Calculated properties

Within ωB97M-V/C-PCM//B3LYP-D4, the aqueous oxidation of the Si-Si bond of SiH3-SiH3 (a cluster model of silicon) by H2O2 with NH3 (3 further explicit waters, etchant at 1 mol/L, its parts already together, an alternative to the lowest path found, multistep oxidation) (remark: this method missed its lab check) is found to have a largest free energy barrier at 25 °C measured from the reactants or any preceding minimum of 92.7 kJ/mol.
Within ωB97M-V//ωB97X-D3(BJ), the gas-phase EI fragmentation pathway BFI2 + e⁻ → BFI + I⁺ + 2e⁻ (remark: not checked against measurements) is found to have a thermochemical threshold at 0 K of 13.70 eV.